Computed values

Q: What does rev-vdW-DF2 give for the band of the Si-H stretch of SiH bonded to three Si (one mode per cell) at the reacting site before the step O-H* + HfCl4 → O-HfCl3* + HCl on Si(100)-(2×1), with one OH and one H on each dimer, and every OH on the same side of the row (1.2 nm² cell)?
A: The mean length of the stretching bonds is 1.507 Å.

Task: estimate the rev-vdW-DF2 result for the band of the antisymmetric C-H stretch of CH3 bonded to Si (18 modes per cell) on a-SiO2 with OSi(CH3)3 and OH surface densities of 2.1 and 2.1 nm⁻² (1.5 nm² cell) (remark: one small patch, and a learned potential made the glass).
Answer: mean length of the stretching bonds 1.103 Å

Q: What does DFT-PBEsol give for the band of the Si-N stretch of NH2 bonded to Hf and Si (mixed with the motion of the slab's own bonds; one mode per cell) at the reacting site after the step N-H* + Hf(NEtMe)4 → N-Hf(NEtMe)3* + HNEtMe on NH2/NH-terminated β-Si3N4(0001) (6.0 NH2 nm⁻², 6.0 NH nm⁻²) (1.5 nm² cell) (remark: the product may have lower forms)?
A: The mean length of the stretching bonds is 1.764 Å.